Relaxed structures from a DFT study of these cases:
- Mg on Ga's site with added H near the interface of Al2O3 on Al0.25Ga0.75N(0001)
- Mg on Ga's site near the interface of Al2O3 on Al0.25Ga0.75N(0001)

They can include metastable forms and reference structures, such as a clean host or a free molecule. Learned potentials proposed many of the starting structures, and made any amorphous part.

A periodic cell (Al71Ga55H4MgN75O79, charge -1), relaxed in r2SCAN:
285
Lattice="11.4785 0 0 -0.4415 11.47 0 -0.3357 -0.4538 23.5157" pbc="T T T"
N 3.489 0.888 0.013
N 5.574 3.18 0.032
N 8.72 2.4 0.145
N 2.526 4.001 0.119
N 10.946 4.798 0.11
N 7.842 5.497 0.06
N 0.798 10.092 0.057
N 0.354 1.685 0.19
N 4.708 6.292 0.198
N 6.918 8.596 0.18
N 6.533 0.167 0.31
N 1.733 7.084 0.273
N 10.038 7.846 0.32
N 3.946 9.331 0.251
N 9.11 10.924 0.324
Al 5.171 1.46 0.728
Ga 2.178 2.181 0.726
Ga 10.472 3.008 0.749
Ga 7.347 3.722 0.688
Ga 4.319 4.466 0.769
Ga 1.217 5.257 0.805
Ga 9.569 6.004 0.813
Ga 6.536 6.765 0.78
Al 3.484 7.575 0.845
Ga 2.562 10.625 0.761
Ga 10.953 11.342 0.803
Al 8.28 0.722 0.879
Ga 0.35 8.354 0.855
Ga 8.665 9.093 0.902
Al 5.663 9.839 0.86
N 5.167 1.396 2.668
N 2.149 2.171 2.696
N 10.51 2.971 2.697
N 7.392 3.728 2.68
N 4.311 4.492 2.723
N 6.517 6.8 2.727
N 3.394 7.562 2.728
N 5.655 9.897 2.742
N 2.548 10.671 2.716
N 10.945 11.375 2.74
N 8.233 0.687 2.753
N 1.236 5.306 2.751
N 9.608 6.017 2.76
N 0.389 8.308 2.79
N 8.721 9.092 2.812
Al 6.498 0.186 3.343
Al 3.439 0.934 3.338
Ga 5.635 3.196 3.324
Ga 2.543 3.979 3.347
Ga 0.36 1.7 3.357
Ga 8.73 2.478 3.357
Ga 10.947 4.748 3.382
Ga 7.827 5.505 3.36
Ga 4.749 6.286 3.356
Al 1.679 7.046 3.377
Ga 10.064 7.809 3.401
Ga 6.946 8.581 3.406
Ga 3.864 9.366 3.352
Ga 0.803 10.118 3.398
Ga 9.159 10.896 3.391
N 6.518 0.181 5.24
N 3.404 0.899 5.251
N 0.312 1.724 5.309
N 8.781 2.482 5.31
N 5.642 3.215 5.277
N 2.543 3.977 5.296
N 10.933 4.701 5.328
N 7.802 5.545 5.301
N 4.794 6.315 5.308
N 1.668 7.032 5.264
N 10.03 7.843 5.344
N 6.977 8.562 5.344
N 3.834 9.389 5.298
N 0.825 10.136 5.332
N 9.171 10.851 5.33
Ga 8.285 0.684 5.932
Ga 5.174 1.431 5.907
Ga 2.095 2.193 5.948
Ga 7.413 3.739 5.925
Ga 4.319 4.509 5.895
Ga 9.602 6.016 5.94
Al 6.531 6.808 5.913
Ga 3.425 7.581 5.924
Al 8.72 9.101 5.943
Ga 5.629 9.868 5.922
Al 2.547 10.635 5.93
Ga 11.386 -0.083 5.965
Al 10.504 2.96 5.953
Ga 1.219 5.259 5.955
Ga 0.356 8.332 5.958
N 4.271 4.497 7.835
N 9.601 5.927 7.839
N 6.54 6.809 7.798
N 8.684 9.171 7.795
N 2.577 10.624 7.827
N -0.057 -0.053 7.92
N 8.277 0.728 7.886
N 5.158 1.45 7.855
N 2.059 2.23 7.926
N 10.504 2.886 7.859
N 7.424 3.692 7.874
N 1.256 5.225 7.928
N 3.454 7.62 7.872
N 0.431 8.34 7.864
N 5.567 9.885 7.866
Ga 5.627 3.236 8.443
Ga 4.772 6.302 8.416
Ga 6.969 8.636 8.435
Ga 6.503 0.195 8.498
Ga 3.398 0.925 8.512
Al 0.33 1.681 8.541
Al 8.749 2.457 8.464
Al 2.571 3.975 8.48
Ga 10.898 4.716 8.501
Ga 7.856 5.52 8.464
Ga 1.681 7.066 8.503
Mg 10.052 7.799 8.484
Al 3.851 9.381 8.473
Ga 0.815 10.084 8.531
Ga 9.18 10.881 8.493
N 4.772 6.28 10.339
N 8.779 2.469 10.353
N 5.605 3.272 10.384
N 2.656 3.982 10.394
N 7.815 5.535 10.424
N 6.94 8.699 10.379
N 3.856 9.416 10.375
N 6.462 0.205 10.467
N 3.371 0.893 10.487
N 0.306 1.681 10.497
N 10.882 4.689 10.483
N 1.699 7.03 10.491
N 10.069 7.75 10.528
N 0.856 10.049 10.509
N 9.214 10.884 10.452
Ga 7.41 3.72 10.919
Ga 1.232 5.205 10.887
Ga 5.128 1.515 11.029
Al 10.462 2.931 11.043
Al 4.385 4.566 10.985
Ga 6.512 6.868 10.952
Ga 3.495 7.597 10.973
Ga 8.768 9.091 11
Al 5.602 9.904 10.986
Ga 8.285 0.682 11.062
Ga 2.085 2.232 11.06
Ga 0.327 8.251 11.144
Al 2.552 10.601 11.114
Ga -0.059 -0.189 11.178
Ga 9.549 6.024 11.173
H 8.302 0.709 12.599
O 1.164 4.997 12.728
O 6.596 7.334 12.729
O 5.346 9.897 12.731
O 7.342 3.371 12.761
O 4.739 4.763 12.752
O 3.871 7.474 12.785
O 4.743 2.025 12.858
O 10.414 2.975 12.878
O 9.045 8.99 12.853
O 2.6 10.797 12.918
O 1.876 2.428 12.991
O 8.992 6.1 13.028
O -0.244 10.734 12.999
O 0.248 7.895 13.085
Al 5.697 3.394 13.624
Al 8.157 7.646 13.55
Al 8.771 2.851 13.747
Al 0.523 3.563 13.666
Al 5.324 8.279 13.692
Al 3.984 6.027 13.805
Al 0.835 6.38 13.788
Al 4.18 10.723 13.825
Al 10.571 9.2 13.938
Al 3.324 2.175 13.986
Al 1.145 11.169 14.189
O 8.689 1.284 14.633
O -0.365 5.364 14.612
O 2.403 6.169 14.666
O 5.542 0.393 14.82
O 4.141 3.552 14.846
Al 9.329 5.703 14.797
O 6.961 8.551 14.764
O 5.1 6.762 14.926
O 4.244 9.297 14.866
O 3.09 0.715 15.013
O 9.592 7.599 15.003
O 0.437 0.818 15.055
O 6.677 2.911 15.096
O 9.028 3.947 15.064
O 0.771 9.679 15.143
O 9.488 10.193 15.139
Al 10.17 0.447 15.259
Al 7.041 1.086 15.436
O 0.862 3.361 15.406
O 7.521 5.843 15.549
Al 8.007 9.538 15.842
Al 6.507 7.229 16.014
Al 7.498 4.131 16.189
Al -0.117 4.742 16.334
Al 4.503 0.758 16.353
Al 2.352 6.35 16.431
O 7.263 11.005 16.409
Al 0.556 1.931 16.551
Al 4.351 3.869 16.587
Al 4.028 9.028 16.554
O 2.513 8.1 16.746
O 10.313 1.275 16.788
O 9.748 5.693 16.835
Al 0.996 9.128 16.782
O 0.744 6.129 16.909
Al 9.647 7.477 16.906
O 6.145 1.337 17.041
O 7.986 8.174 16.994
O 3.817 2.275 17.138
O 5.929 4.418 17.24
O 5.308 7.946 17.225
O 3.273 5.12 17.299
O 10.816 8.774 17.307
O 3.947 10.66 17.297
O -0.212 3.407 17.552
O 8.486 3.699 17.675
Al 7.159 0.287 17.931
O 1.508 1.324 17.995
Al 9.61 2.382 17.952
O 1.575 9.814 18.373
Al 9.077 5.249 18.559
O 8.482 1.106 18.652
Al 3.27 2.239 18.817
O 9.724 7.129 18.877
Al 5.065 7.581 18.946
Al 10.271 9.198 18.98
Al 1.517 -0.08 19.105
Al 5.888 4.545 19.06
O 5.896 10.704 19.088
O 2.101 3.593 19.209
Al 2.923 5.222 19.244
O 8.677 10.021 19.204
Al 4.079 10.571 19.212
O -0.636 10.917 19.185
Al 0.274 3.363 19.334
O 4.646 5.919 19.312
O 3.743 8.731 19.267
O 1.689 6.565 19.369
O 3.398 0.53 19.471
O 10.554 2.059 19.484
O 4.785 3.191 19.535
O 10.641 4.844 19.497
Al 1.946 8.368 19.529
Al 9.842 0.387 19.561
O 7.526 5.127 19.576
Al -0.18 6.575 19.692
Al 7.104 9.599 19.717
O 6.495 8.006 19.804
O 0.122 8.431 19.957
O 1.578 -0.34 21.021
O 6.707 1.991 21.213
O 0.54 3.524 21.217
O 3.037 5.036 21.174
O 3.98 10.532 21.191
O 9.285 0.524 21.287
O 2.047 8.592 21.348
O 3.395 2.204 21.426
Al 5.22 2.85 21.424
O 5.788 4.677 21.418
O 8.928 3.765 21.466
Al 7.585 5.047 21.516
O 10.816 6.288 21.457
O 7.225 9.676 21.489
Al 3.178 0.377 21.553
O 8.014 6.843 21.601
O 4.817 7.558 21.593
O 10.011 9.196 21.611
Al 0.469 9.518 21.628
Al 10.586 4.464 21.712
Al 8.326 2.035 21.766
Al 2.231 3.555 21.757
Al 4.462 5.811 21.849
Al 6.619 7.991 21.755
Al 3.668 8.924 21.905
Al 9.624 7.458 22.012
Al 8.737 10.393 22.024
H 0.015 1.211 22.684
H 6.224 -0.304 22.8
H 1.361 6.653 22.768

A periodic cell (Al71Ga55H4MgN75O79, net moment 1 μB), relaxed in r2SCAN:
285
Lattice="11.4785 0 0 -0.4415 11.47 0 -0.3357 -0.4538 23.5157" pbc="T T T"
N 3.487 0.89 0.013
N 5.573 3.183 0.034
N 8.719 2.404 0.148
N 2.524 4.005 0.121
N 10.944 4.801 0.118
N 7.841 5.5 0.065
N 0.796 10.094 0.06
N 0.35 1.689 0.195
N 4.706 6.295 0.202
N 6.917 8.598 0.184
N 6.53 0.169 0.312
N 1.728 7.086 0.279
N 10.036 7.848 0.326
N 3.943 9.332 0.253
N 9.109 10.926 0.329
Al 5.169 1.463 0.726
Ga 2.176 2.183 0.724
Ga 7.345 3.725 0.687
Ga 10.469 3.011 0.752
Ga 4.317 4.469 0.768
Ga 1.215 5.259 0.809
Ga 9.566 6.007 0.816
Ga 6.535 6.767 0.78
Al 3.48 7.577 0.846
Ga 2.56 10.628 0.76
Ga 10.952 11.345 0.805
Al 8.277 0.725 0.879
Ga 0.348 8.357 0.858
Ga 8.663 9.095 0.904
Al 5.66 9.842 0.859
N 5.162 1.399 2.668
N 2.145 2.175 2.697
N 10.507 2.977 2.704
N 7.389 3.733 2.685
N 4.307 4.495 2.725
N 6.514 6.803 2.733
N 3.388 7.564 2.732
N 5.65 9.899 2.743
N 2.543 10.674 2.719
N 10.942 11.378 2.745
N 8.23 0.692 2.755
N 1.231 5.309 2.759
N 9.605 6.022 2.769
N 0.383 8.311 2.798
N 8.717 9.096 2.819
Al 6.494 0.19 3.338
Al 3.434 0.938 3.334
Ga 5.63 3.199 3.319
Ga 2.539 3.981 3.344
Ga 3.859 9.369 3.347
Ga 0.357 1.704 3.354
Ga 8.726 2.483 3.354
Ga 10.941 4.753 3.385
Ga 7.824 5.509 3.36
Ga 4.744 6.288 3.353
Al 1.673 7.05 3.379
Ga 10.059 7.814 3.403
Ga 6.94 8.585 3.403
Ga 0.799 10.121 3.397
Ga 9.155 10.901 3.388
N 6.512 0.186 5.238
N 3.398 0.903 5.25
N 0.306 1.729 5.311
N 8.777 2.487 5.312
N 5.638 3.22 5.277
N 2.537 3.981 5.297
N 10.923 4.71 5.343
N 7.803 5.55 5.312
N 4.788 6.318 5.309
N 1.659 7.038 5.275
N 6.97 8.567 5.347
N 3.827 9.392 5.297
N 0.819 10.136 5.339
N 9.165 10.857 5.333
N 10.023 7.85 5.36
Ga 8.276 0.692 5.922
Ga 5.167 1.436 5.898
Ga 2.091 2.196 5.943
Ga 7.407 3.741 5.92
Ga 4.313 4.511 5.889
Ga 9.597 6.026 5.943
Al 6.524 6.811 5.908
Ga 3.423 7.585 5.917
Al 8.708 9.112 5.936
Ga 5.62 9.875 5.911
Al 2.543 10.64 5.924
Ga 11.382 -0.077 5.958
Al 10.498 2.962 5.95
Ga 1.216 5.26 5.955
Ga 0.349 8.336 5.958
N 5.152 1.453 7.849
N 4.265 4.497 7.832
N 6.533 6.809 7.798
N 8.668 9.182 7.8
N 2.569 10.625 7.825
N -0.062 -0.05 7.919
N 8.268 0.736 7.88
N 2.054 2.231 7.924
N 10.499 2.891 7.862
N 7.421 3.697 7.874
N 1.251 5.226 7.934
N 9.599 5.941 7.872
N 3.447 7.622 7.871
N 0.421 8.34 7.888
N 5.556 9.891 7.859
Ga 5.62 3.237 8.435
Ga 4.763 6.299 8.408
Mg 10.029 7.832 8.44
Ga 6.943 8.638 8.412
Ga 6.494 0.2 8.489
Ga 3.394 0.929 8.506
Al 0.329 1.684 8.538
Al 8.743 2.461 8.46
Al 2.57 3.972 8.477
Ga 10.902 4.711 8.504
Ga 7.84 5.517 8.466
Ga 1.685 7.06 8.501
Al 3.843 9.383 8.465
Ga 0.815 10.096 8.529
Ga 9.173 10.902 8.472
N 4.77 6.274 10.332
N 8.776 2.466 10.351
N 5.6 3.268 10.377
N 2.655 3.976 10.392
N 7.812 5.528 10.427
N 6.917 8.694 10.362
N 3.848 9.414 10.369
N 9.216 10.892 10.437
N 6.457 0.206 10.459
N 3.368 0.891 10.482
N 0.305 1.674 10.496
N 10.882 4.684 10.488
N 1.704 7.022 10.489
N 0.856 10.046 10.509
N 10.073 7.739 10.615
Ga 7.398 3.708 10.916
Ga 1.239 5.194 10.892
Ga 5.121 1.514 11.027
Al 10.461 2.917 11.047
Al 4.383 4.559 10.985
Ga 6.503 6.856 10.95
Ga 3.506 7.595 10.972
Ga 8.689 9.149 10.962
Al 5.583 9.911 10.979
Ga 8.27 0.691 11.058
Ga 2.085 2.227 11.063
Al 2.556 10.605 11.113
Ga -0.057 -0.188 11.181
Ga 9.534 5.946 11.214
Ga 0.396 8.265 11.178
H 8.312 0.654 12.593
O 4.752 4.76 12.746
O 1.176 4.981 12.725
O 6.618 7.334 12.716
O 5.353 9.898 12.724
O 7.341 3.356 12.753
O 3.889 7.473 12.778
O 9.118 8.897 12.762
O 4.737 2.021 12.853
O 10.411 2.968 12.876
O 2.603 10.783 12.914
O 1.873 2.414 12.988
O 9.002 6.061 13.035
O -0.232 10.711 12.987
O 0.278 7.872 13.075
Al 5.696 3.384 13.626
Al 8.174 7.61 13.555
Al 0.522 3.553 13.67
Al 5.34 8.281 13.689
Al 8.766 2.849 13.751
Al 4.004 6.025 13.802
Al 0.858 6.356 13.797
Al 4.185 10.723 13.826
Al 3.322 2.17 13.989
Al 10.62 9.179 13.959
Al 1.152 11.163 14.185
O 8.687 1.273 14.612
O -0.352 5.337 14.6
O 2.427 6.161 14.66
O 6.99 8.551 14.738
O 5.546 0.395 14.816
O 4.148 3.546 14.842
Al 9.347 5.684 14.821
O 5.123 6.767 14.912
O 4.264 9.296 14.864
O 3.093 0.7 15.006
O 0.436 0.801 15.046
O 9.617 7.597 14.976
O 6.686 2.909 15.089
O 9.035 3.933 15.069
O 0.754 9.656 15.125
O 9.469 10.186 15.069
Al 10.166 0.443 15.244
Al 7.046 1.083 15.434
O 0.88 3.347 15.403
O 7.536 5.843 15.531
Al 8.012 9.539 15.835
Al 6.522 7.229 16.011
Al 7.499 4.128 16.189
Al -0.095 4.734 16.334
Al 4.511 0.756 16.356
Al 2.367 6.355 16.427
O 7.279 11.006 16.406
Al 0.559 1.92 16.549
Al 4.354 3.866 16.587
Al 4.041 9.031 16.555
O 2.523 8.106 16.728
O 10.31 1.274 16.771
O 9.759 5.69 16.811
Al 0.999 9.119 16.777
O 0.747 6.149 16.87
Al 9.66 7.473 16.909
O 6.155 1.334 17.036
O 7.997 8.166 16.971
O 3.822 2.271 17.134
O 5.934 4.422 17.232
O 5.32 7.945 17.219
O 3.273 5.117 17.294
O 10.809 8.79 17.292
O 3.954 10.661 17.295
O -0.202 3.403 17.546
O 8.493 3.702 17.671
Al 7.167 0.286 17.932
Al 9.615 2.381 17.947
O 1.513 1.313 17.982
O 1.572 9.808 18.365
O 8.489 1.107 18.649
Al 9.08 5.247 18.556
Al 3.276 2.239 18.817
O 9.729 7.122 18.854
Al 5.069 7.582 18.943
Al 10.275 9.209 18.974
Al 1.521 -0.082 19.1
Al 5.891 4.549 19.057
O 5.9 10.706 19.087
O 2.103 3.59 19.206
Al 2.925 5.22 19.246
O 8.677 10.02 19.199
Al 4.083 10.571 19.216
O -0.634 10.922 19.182
Al 0.276 3.366 19.336
O 4.648 5.921 19.304
O 3.743 8.731 19.258
O 1.687 6.563 19.355
O 3.399 0.529 19.468
O 10.56 2.061 19.478
O 4.787 3.193 19.529
O 10.647 4.848 19.483
Al 1.946 8.367 19.527
Al 9.846 0.391 19.565
O 7.529 5.129 19.572
Al -0.182 6.575 19.693
Al 7.106 9.604 19.723
O 6.497 8.01 19.803
O 0.118 8.429 19.95
O 1.58 -0.343 21.017
O 6.707 1.993 21.214
O 0.54 3.531 21.217
O 3.038 5.039 21.172
O 3.979 10.53 21.189
O 9.287 0.526 21.289
O 2.045 8.588 21.345
O 3.396 2.206 21.424
Al 5.221 2.853 21.422
O 5.789 4.68 21.416
O 8.929 3.768 21.468
Al 7.586 5.049 21.514
O 10.81 6.287 21.455
O 7.228 9.678 21.493
Al 3.177 0.378 21.551
O 8.014 6.845 21.603
O 4.817 7.56 21.593
O 10.014 9.198 21.614
Al 0.468 9.519 21.629
Al 10.586 4.465 21.722
Al 8.326 2.038 21.768
Al 2.231 3.557 21.757
Al 6.619 7.993 21.756
Al 4.462 5.814 21.851
Al 3.666 8.923 21.907
Al 9.623 7.46 22.016
Al 8.74 10.396 22.028
H 0.009 1.214 22.688
H 6.223 -0.302 22.801
H 1.355 6.654 22.774

A periodic cell (Al71Ga55H4MgN75O79, net moment 1 μB), relaxed in r2SCAN:
285
Lattice="11.4785 0 0 -0.4415 11.47 0 -0.3357 -0.4538 23.5157" pbc="T T T"
N 3.486 0.891 0.015
N 5.572 3.183 0.037
N 8.717 2.404 0.148
N 2.523 4.005 0.121
N 10.943 4.801 0.113
N 7.839 5.5 0.066
N 0.796 10.095 0.06
N 0.35 1.69 0.193
N 4.705 6.295 0.201
N 6.915 8.599 0.184
N 6.529 0.17 0.312
N 1.728 7.087 0.277
N 10.035 7.849 0.326
N 3.943 9.333 0.253
N 9.107 10.927 0.328
Al 5.168 1.463 0.726
Ga 2.175 2.184 0.722
Ga 10.468 3.012 0.747
Ga 7.343 3.725 0.684
Ga 4.316 4.469 0.765
Ga 1.214 5.26 0.803
Ga 9.565 6.007 0.81
Ga 6.532 6.768 0.777
Al 3.48 7.578 0.843
Ga 2.56 10.628 0.758
Ga 10.951 11.346 0.801
Al 8.276 0.726 0.877
Ga 0.347 8.358 0.853
Ga 8.661 9.097 0.9
Al 5.659 9.842 0.857
N 5.163 1.398 2.67
N 2.145 2.174 2.698
N 10.507 2.975 2.702
N 7.389 3.731 2.684
N 4.307 4.494 2.725
N 6.513 6.802 2.73
N 3.39 7.564 2.731
N 5.651 9.899 2.743
N 2.545 10.674 2.718
N 10.942 11.379 2.742
N 8.23 0.691 2.755
N 1.232 5.309 2.755
N 9.604 6.021 2.766
N 0.385 8.312 2.794
N 8.717 9.096 2.816
Al 6.495 0.189 3.338
Al 3.435 0.937 3.334
Ga 5.63 3.198 3.318
Ga 2.54 3.98 3.342
Ga 3.86 9.369 3.346
Ga 0.358 1.704 3.352
Ga 8.727 2.482 3.352
Ga 10.943 4.752 3.379
Ga 7.822 5.507 3.354
Ga 4.744 6.287 3.35
Al 1.675 7.049 3.374
Ga 10.061 7.814 3.393
Ga 6.941 8.583 3.398
Ga 0.8 10.123 3.393
Ga 9.158 10.901 3.383
N 6.515 0.183 5.239
N 3.401 0.902 5.251
N 0.309 1.728 5.311
N 8.779 2.484 5.312
N 5.639 3.217 5.277
N 2.538 3.98 5.296
N 10.928 4.707 5.336
N 7.8 5.546 5.304
N 4.788 6.316 5.308
N 1.663 7.036 5.269
N 10.027 7.846 5.348
N 6.972 8.564 5.343
N 3.831 9.39 5.298
N 0.822 10.138 5.334
N 9.169 10.856 5.329
Ga 8.28 0.688 5.923
Ga 5.17 1.433 5.901
Ga 2.093 2.195 5.945
Ga 7.409 3.739 5.919
Ga 4.314 4.509 5.89
Ga 9.595 6.022 5.93
Al 6.524 6.81 5.905
Ga 3.423 7.584 5.918
Ga 0.352 8.338 5.948
Al 8.712 9.109 5.928
Ga 5.625 9.871 5.913
Al 2.546 10.639 5.925
Ga 11.384 -0.077 5.958
Al 10.5 2.962 5.951
Ga 1.217 5.26 5.955
N 4.27 4.493 7.832
N 9.596 5.921 7.842
N 6.537 6.805 7.796
N 8.682 9.172 7.789
N 2.58 10.622 7.826
N -0.054 -0.053 7.918
N 8.279 0.722 7.882
N 5.16 1.446 7.852
N 2.061 2.228 7.925
N 10.504 2.887 7.862
N 7.424 3.686 7.872
N 1.254 5.224 7.93
N 3.45 7.618 7.87
N 0.438 8.342 7.865
N 5.571 9.882 7.862
Ga 5.625 3.231 8.443
Ga 4.768 6.293 8.416
Ga 6.965 8.626 8.433
Ga 6.503 0.193 8.499
Ga 3.4 0.925 8.514
Al 0.336 1.682 8.546
Al 8.752 2.453 8.466
Al 2.573 3.97 8.482
Ga 10.905 4.711 8.511
Ga 7.848 5.509 8.469
Ga 1.685 7.056 8.51
Mg 10.053 7.801 8.478
Al 3.852 9.377 8.475
Ga 0.823 10.089 8.536
Ga 9.189 10.885 8.491
N 4.774 6.274 10.336
N 8.78 2.46 10.354
N 5.606 3.267 10.38
N 2.657 3.978 10.394
N 7.817 5.527 10.423
N 6.941 8.692 10.373
N 3.859 9.412 10.373
N 9.223 10.875 10.445
N 6.465 0.202 10.465
N 3.372 0.889 10.487
N 0.308 1.676 10.498
N 10.883 4.684 10.484
N 1.703 7.026 10.488
N 10.078 7.737 10.532
N 0.859 10.042 10.508
Ga 7.408 3.71 10.922
Ga 1.237 5.199 10.895
Ga 5.126 1.512 11.035
Al 4.386 4.559 10.991
Ga 6.51 6.86 10.959
Ga 3.501 7.596 10.98
Ga 8.755 9.097 10.997
Al 5.601 9.903 10.991
Ga 8.284 0.677 11.064
Ga 2.087 2.228 11.07
Al 10.463 2.923 11.052
Al 2.557 10.599 11.119
Ga -0.054 -0.191 11.187
Ga 9.546 6.005 11.194
Ga 0.34 8.251 11.161
H 8.328 0.66 12.6
O 1.172 4.994 12.727
O 6.607 7.336 12.727
O 5.349 9.898 12.732
O 7.343 3.355 12.756
O 4.75 4.763 12.75
O 3.881 7.471 12.783
O 9.069 8.962 12.832
O 4.738 2.025 12.855
O 10.412 2.974 12.879
O 2.602 10.787 12.916
O 1.874 2.426 12.992
O 8.997 6.088 13.03
O -0.238 10.726 12.995
O 0.258 7.883 13.079
Al 5.697 3.388 13.63
Al 8.165 7.636 13.562
Al 0.518 3.568 13.676
Al 5.332 8.281 13.699
Al 8.768 2.851 13.755
Al 3.995 6.024 13.809
Al 0.846 6.372 13.796
Al 4.181 10.724 13.832
Al 3.321 2.174 13.992
Al 10.588 9.189 13.957
Al 1.147 11.165 14.193
O 8.689 1.276 14.619
O -0.358 5.344 14.603
O 2.415 6.166 14.664
O 5.545 0.397 14.819
O 4.146 3.551 14.844
Al 9.338 5.695 14.81
O 6.973 8.553 14.759
O 5.111 6.765 14.923
O 4.252 9.298 14.868
O 3.094 0.704 15.007
O 9.608 7.597 14.994
O 0.438 0.809 15.057
O 6.686 2.911 15.092
O 9.032 3.942 15.069
O 0.759 9.664 15.134
O 9.481 10.191 15.12
Al 10.169 0.446 15.258
Al 7.045 1.084 15.438
O 0.874 3.356 15.409
O 7.529 5.845 15.54
Al 8.007 9.542 15.847
Al 6.515 7.23 16.018
Al 7.498 4.133 16.192
Al -0.107 4.741 16.337
Al 4.508 0.758 16.357
Al 2.36 6.356 16.431
O 7.269 11.01 16.412
Al 0.557 1.929 16.555
Al 4.35 3.87 16.589
Al 4.034 9.031 16.559
O 2.518 8.105 16.74
O 10.31 1.282 16.781
O 9.754 5.691 16.824
Al 0.996 9.122 16.781
O 0.743 6.147 16.883
Al 9.654 7.475 16.911
O 6.149 1.34 17.04
O 7.992 8.17 16.987
O 3.816 2.274 17.134
O 5.93 4.424 17.235
O 5.313 7.947 17.226
O 3.269 5.119 17.299
O 10.812 8.782 17.304
O 3.95 10.664 17.298
O -0.207 3.41 17.554
O 8.487 3.704 17.676
Al 7.16 0.291 17.936
O 1.512 1.324 17.994
Al 9.61 2.386 17.954
O 1.572 9.812 18.37
Al 9.077 5.25 18.561
O 8.484 1.11 18.654
Al 3.265 2.238 18.813
O 9.725 7.123 18.868
Al 5.065 7.583 18.947
Al 10.272 9.208 18.978
Al 1.518 -0.08 19.105
Al 5.887 4.549 19.057
O 5.897 10.708 19.091
O 2.1 3.594 19.212
Al 2.921 5.223 19.246
O 8.676 10.023 19.207
Al 4.08 10.574 19.217
O -0.636 10.924 19.183
Al 0.274 3.365 19.338
O 4.645 5.922 19.311
O 3.742 8.733 19.267
O 1.684 6.566 19.362
O 3.397 0.531 19.473
O 10.555 2.062 19.484
O 4.784 3.193 19.531
O 10.641 4.846 19.5
Al 1.944 8.37 19.529
Al 9.843 0.392 19.565
O 7.524 5.13 19.575
Al -0.183 6.578 19.696
Al 7.103 9.604 19.722
O 6.495 8.01 19.806
O 0.117 8.433 19.956
O 1.577 -0.34 21.021
O 6.703 1.991 21.217
O 0.538 3.526 21.221
O 3.034 5.041 21.175
O 3.979 10.534 21.193
O 9.285 0.528 21.291
O 2.044 8.59 21.349
O 3.395 2.207 21.428
Al 5.216 2.853 21.415
O 5.785 4.678 21.419
O 8.924 3.768 21.469
Al 7.582 5.05 21.512
O 10.813 6.291 21.46
O 7.224 9.679 21.494
Al 3.176 0.38 21.55
O 8.012 6.845 21.605
O 4.816 7.56 21.596
O 10.011 9.199 21.618
Al 0.467 9.52 21.627
Al 10.583 4.467 21.71
Al 8.323 2.038 21.766
Al 2.229 3.557 21.755
Al 4.46 5.814 21.848
Al 6.617 7.994 21.755
Al 3.665 8.925 21.905
Al 9.622 7.462 22.015
Al 8.736 10.396 22.026
H 0.009 1.216 22.687
H 6.221 -0.301 22.802
H 1.356 6.656 22.772
